DFT results

| formula | case | method | remark | result |
|---|---|---|---|---|
| Si(110) covered by 1 ML H (one per top Si atom) | etch step (*Si)(*SiH)2SiBr + Br(g) → (*SiH)2SiBr2 + *Si• (Br• breaking the Si-Si back bond), 1.25 nm² cell | HSE06-D3(BJ)//r2SCAN+rVV10 with a ωB97M-V cluster correction | r2SCAN+rVV10 missed its lab check on barriers; a barrierless path may exist; a lower path may exist; semilocal DFT tends to lower or remove radicals' barriers; the etchant has already bound at the start; the saddle may be that of another motion | E_a from an intermediate 0.44 eV |
| SiO2 on polar-face Al0.25Ga0.75N | N atom (bonded to 1 Al at 1.87 Å and 3 Ga at 1.92 to 1.95 Å; 3.1 Å from the defect's centre; 3.9 Å into the Al0.25Ga0.75N from the interface at the metal face (0001) of Al0.25Ga0.75N) at a Ga dangling bond (backed by three N) with Si in place of the Ga (charge +1; spin moment 1 μB; 0.8 Å into the Al0.25Ga0.75N from the interface at the metal face (0001) of Al0.25Ga0.75N) in a stack | r2SCAN ΔSCF on HSE06 geometries | atoms' shifts narrowly missed their lab check; one small model of the interface; the mean of any spin-split line | N 1s BE shift (reference: mean line position inside defect-free Al0.25Ga0.75N) 0.43 eV |
| indium zinc oxide (amorphous, 2 In per 1 Zn) | O atom (bonded to 4 In; 3.48 Å from the defect) at an O vacancy holding one H (charge +1; as H on metal; the missing O was bonded to 2 In and 2 Zn; nearest metals Zn at 1.8 Å, Zn at 2.0 Å, In at 2.1 Å, In at 3.0 Å and In at 3.7 Å) | LAK on r2SCAN geometries | such values missed their lab check; a learned potential made the glass; includes a lasting rearrangement of the glass | ¹⁷O QCC (C_Q) 1.52 MHz |
| bare Pd(111) | surface Pd atom (bonded to H and 9 Pd, and to Si of the adsorbate; 0.1 Å above the adsorbate-free surface's top heavy atom; one of 4 alike) beside reacted Si2H6 (split into 2 × SiH (on Pd) and 4 × H (on Pd)), coverage 0.95 per nm² | RPBE ΔSCF on r2SCAN+rVV10 geometries | its lab check passed, but had no case like this; other products may be lower | Pd 3d5/2 core-level binding energy (CLBE, Fermi-level reference, aligned to one measured peak) 336.04 eV; XPS chemical shift of Pd 3d5/2 from the substrate component 0.95 eV |